DFT results

[rVV10] C14H24CoN2O15As4 (C2/c, no. 15): lowest zone-center optical phonon frequency (negative if imaginary) = 24.29 cm⁻¹
[hybrid DFT (HSE06)] Sn2Pt4LuLa3 (Amm2, no. 38): computed band gap = 0.00 eV